Calculated properties

r2SCAN meta-GGA gives a Ga atom (neighbours O at 1.82, 1.84 and 1.96 Å; nearest metal Zn at 2.72 Å; 1.62 Å from the defect) with the most spin in its sphere at an O vacancy with one H 2.3 Å away (charge 0; as H on metal; the missing O was bonded to 1 Ga and 2 Zn; the metals nearest to the vacant site are Ga at 1.6 Å, Zn at 2.0 Å, Zn at 2.7 Å, Ga at 3.0 Å and Ga at 3.7 Å) in amorphous InGaZnO4 of low density (5.53 g/cm³) (remark: a learned potential made the glass; the structure isn't a minimum in HSE06; it may ionize in a larger cell; this form is never the stable one in HSE06) an atomic s spin population ρs in the PAW sphere of 0.122 electrons, an atomic p spin population (PAW sphere) of 0.107 electrons and a d spin density integrated over the atom's PAW sphere of 0.003 electrons. r2SCAN meta-GGA gives tantalum trialuminide (TaAl3) (space group I4/mmm) (D022 structure, in uniaxial strain normal to (100), lateral lattice held) (remark: past the first instability in r2SCAN) a ΔV/V0 at 18% tensile strain of 18.0 %, a ΔV/V0 at 21% tensile strain of 21.0 %, a ΔV/V0 at 24% tensile strain of 24.0 %, a ΔV/V0 at 27% tensile strain of 27.0 % and a ΔV/V0 at 30% tensile strain of 30.0 %. r2SCAN+rVV10//rev-vdW-DF2 predicts that a SiH2C(CH3)(NCH3)2 surface species on NiSi(010) with Ni and Si in the outermost layer (axis lengths b < a < c) (remark: the same calculation in rev-vdW-DF2 missed its lab check) has an E_form using CH4, NH3, SiH4 and H2 gases as references of 2.12 eV. RPBE on r2SCAN geometries predicts that one impact of a neutral 15 eV Ar atom on bare Ge(100)-p(2×2) surface with asymmetric dimers (incident along the normal, aimed at a point 0.1 Å from the highest Ge atom, on a line that passes 0.10 Å from Ge at the top and 1.87 Å from Ge 1.6 Å below the top, slab at 0 K, at the moment of the greatest force on the projectile) (remark: not checked against measurements; one trajectory, not a mean) has an E_pot − E_pot(slab at rest, projectile at ∞) of 9.88 eV.